rVV10 gives Al substituting for Pb in PbSnS2 (P21/c) (1 in 8) (remark: doubtful) a total spin moment m<sub>s</sub> of the cell of 0.319 μ_B and a largest on-site spin moment of 0.068 μ_B. HSE06+D3 predicts that a free-standing 2D crystal of boron monoselenide (R3m, rhombohedral) (4 layers) has a theoretical electronic band gap of 2.98 eV. r²SCAN predicts that Mo4Rh8Co3Ni (Cm) has a magnetic moment of 0.29 μ_B/atom. r2SCAN+rVV10 gives the (001) Sc<sub>3</sub>Ag<sub>2</sub>Ga<sub>4</sub> surface (C2/m, monoclinic) (7.3 Å film) a workfunction of 4.29 eV. AM05 predicts that Co<sub>2</sub>Ni<sub>2</sub>InSnSb<sub>2</sub> (Pmm2, orthorhombic) (remark: doubtful: it includes the strain energy of another functional's geometry) has an enthalpy of mixing ΔH<sub>mix</sub> from the Pmma end members CoNiInSb and CoNiSnSb of -5.484 meV/atom. MACE-MPA-0 (machine-learned potential) gives the (010) GeSiCSn surface (Pmm2, orthorhombic) (5.6 Å film) a surface energy σ of 0.90 J/m2. rMS-RPBEl predicts that ordered Hg<sub>0.8</sub>Zn<sub>0.2</sub>Se<sub>0.2</sub>Te<sub>0.8</sub> (I-4, tetragonal) has a theoretical HOMO-LUMO gap of 0.000 eV. r²SCAN gives an In<sub>Zn</sub> center (next to 2 Cu and 10 Zn) in CuZn<sub>8</sub> (I4/mmm, tetragonal) (1 in 24) a unit-cell edge length a of 8.171 Å, a lattice parameter c of 3.823 Å, a mean distance between the dopant and its 12 nearest neighbours of 2.782 Å and a volume change per atom of 3.081 %.